Q: What does transition-state theory on rev-vdW-DF2//r2SCAN+rVV10 give for the reaction Hf(NMe2)4 → C8H23HfN4* + H* (by C-H scission; Hf(NMe2)4 = tetrakis(dimethylamido)hafnium) at a full inhibitor layer of trichloro(propyl)silane (bound by Si(nPr)Cl3 → SiC3H7Cl* + 2 Cl*; 1.3 per nm²) on clean (0001) surface of ruthenium (supercell area 1.57 nm², p_gas = 10 Pa) (remark: not checked against measurements; assumes that the H is carried off; with estimated vibrations)?
A: The base-10 logarithm of the per-site net rate in s⁻¹ at 150 °C, assuming no competing reactions is 4.1, the base-10 logarithm of the per-site net rate in s⁻¹ at 250 °C, assuming no competing reactions is 3.4 and the base-10 logarithm of the per-site net rate in s⁻¹ at 350 °C, assuming no competing reactions is 1.9.